Calculations on the Se-doped a-Ti0.62(Si,Ge)0.38/Si0.5Ge0.5 interface (sample 2, dopant on Si site 3 in layer 2, coordination 1 Ti + 2 Ge + 2 Si) with r2SCAN (our DFT code, on VASP's structure) yield a segregation energy from the bulk of -1.73 eV and a shift of the electron barrier of -0.133 eV.
With HSE06 with spin–orbit coupling, we obtain for substitutional Ga on Si site 3 of plane 5, with 4 Si nearest neighbors, in sample 8 of an amorphous Ti0.50Si0.50 contact to Si a segregation energy from the bulk of -0.4 eV and a shift of the electron barrier of 1.24 eV.
With r2SCAN (VASP, relaxed), we obtain for S for Si in the film (site 1, with 4 Ti and 1 Si as neighbours) at a contact of amorphous Ti0.50Si0.50 on Si, sample 1 a segregation energy from the bulk of -2.65 eV, a shift of the electron barrier of 0.085 eV and a volume added by the dopant of -1.75 Å³.
With r2SCAN (our DFT code, on VASP's structure), we obtain for C-doped a-Ti0.50(Si,Ge)0.50/Si0.5Ge0.5 contact sample 17 (dopant on Si site 1, plane 2, coordination: 2 Ge + 2 Si) a segregation energy from the bulk of -0.2 eV and a shift of the electron barrier of 0.007 eV.
Calculations on the P-on-Si defect in atomic layer 4 (site 6, next to 4 Si atoms) of the Si/amorphous Ti0.50Si0.50 junction, wide sample 5 with HSE06 with spin–orbit coupling yield a segregation energy from the bulk of -0.55 eV and a shift of the electron barrier of -0.508 eV.
With HSE06 with spin–orbit coupling, we obtain for B for Si in the film (site 7, with 4 Ti, 2 Ge and 2 Si as neighbours) at a contact of amorphous Ti0.33(Si,Ge)0.67 on Si0.5Ge0.5, sample 4 a segregation energy from the bulk of -0.68 eV and a shift of the electron barrier of 0.000 eV.
Calculations on the Sb-doped a-Ti0.62(Si,Ge)0.38/Si0.5Ge0.5 interface (sample 3, dopant on Si site 1 in layer 1, coordination 3 Ti + 2 Ge + 1 Si) with HSE06 with spin–orbit coupling yield a segregation energy from the bulk of -1.48 eV and a shift of the electron barrier of -0.039 eV.
With HSE06 with spin–orbit coupling, we obtain for As_Si at film site 3 (coordinated by 7 Ti and 2 Si) of the a-Ti0.50(Si,Ge)0.50/Si0.5Ge0.5 contact (sample 2) a segregation energy from the bulk of -1.05 eV and a shift of the electron barrier of 0.038 eV.
Calculations on Ga_Ge at the a-Ti0.33(Si,Ge)0.67/Si0.5Ge0.5 interface (layer 3, site 4, neighbors: 1 Ti + 1 Ge + 3 Si, sample 4) with HSE06 (our DFT code, unrelaxed) yield a segregation energy from the bulk of -0.75 eV and a shift of the electron barrier of 0.610 eV.
Calculations on substitutional P on Si site 2 of plane 2, with 4 Si nearest neighbors, in sample 2 of an amorphous Ni0.50Si0.50 contact to Si with r2SCAN (VASP, unrelaxed, k points: 4) yield a segregation energy from the bulk of -0.61 eV and a shift of the electron barrier of -0.480 eV.
With HSE06 with spin–orbit coupling, we obtain for Si0.5Ge0.5 contacted by amorphous Ti0.50(Si,Ge)0.50 (wide sample 3) with the Si atom at site 3 of plane 5 (first neighbours: 1 Ge, 3 Si) replaced by P a segregation energy from the bulk of -0.82 eV and a shift of the electron barrier of -0.457 eV.
With r2SCAN (VASP, relaxed, k points: 3), we obtain for selenium incorporated in the film on the Si site surrounded by 2 Ti and 2 Si atoms (site 1) in wide sample 9 of silicon contacted with amorphous Ti0.50Si0.50 a segregation energy from the bulk of -2.04 eV, a shift of the electron barrier of -0.092 eV and a volume added by the dopant of 2.41 Å³.
Calculations on substitutional As on Si site 4 of plane 5, with 4 Si nearest neighbors, in sample 14 of an amorphous Ti0.50Si0.50 contact to Si with HSE06 with spin–orbit coupling yield a segregation energy from the bulk of -0.32 eV and a shift of the electron barrier of -0.700 eV.
With r2SCAN (VASP, unrelaxed, k points: 2, spin orbit: False), we obtain for the Sn dopant occupying Si site 2 in plane 1 of an amorphous Ti0.50Si0.50 contact to Si (2 Ti and 2 Si nearest neighbors, sample 10) a segregation energy from the bulk of -0.99 eV and a shift of the electron barrier of -0.009 eV.
With HSE06 with spin–orbit coupling, we obtain for Si0.5Ge0.5 contacted by amorphous Ti0.50(Si,Ge)0.50 (wide sample 3) with S in place of Ge at site 6 of plane 5 (neighboring atoms: 1 Ge, 3 Si) a segregation energy from the bulk of -0.84 eV and a shift of the electron barrier of -0.725 eV.
With r2SCAN (VASP, relaxed), we obtain for the B-on-Si defect in atomic layer 2 (site 5, next to 4 Si atoms) of the Si/amorphous Ti0.50Si0.50 junction, wide sample 6 a segregation energy from the bulk of -0.67 eV, a shift of the electron barrier of 0.158 eV and a volume added by the dopant of -13.4 Å³.
Calculations on In for Si in plane 1 (site 5, with 3 Ti and 2 Si as neighbours) at a contact of amorphous Ti0.50Si0.50 on Si, wide sample 4 with HSE06 with spin–orbit coupling yield a segregation energy from the bulk of -2.74 eV and a shift of the electron barrier of 0.065 eV.
With r2SCAN (our DFT code, on VASP's structure), we obtain for the B dopant occupying Si site 3 in plane 1 of an amorphous Co0.50Si0.50 contact to Si (3 Co and 2 Si nearest neighbors, sample 4) a segregation energy from the bulk of 0.28 eV and a shift of the electron barrier of 0.130 eV.
With r2SCAN (our DFT code, on VASP's structure), we obtain for Al-doped a-Ti0.50(Si,Ge)0.50/Si0.5Ge0.5 contact sample 3 (dopant on Si site 1, plane 4, coordination: 1 Ge + 3 Si) a segregation energy from the bulk of -0.05 eV and a shift of the electron barrier of 0.601 eV.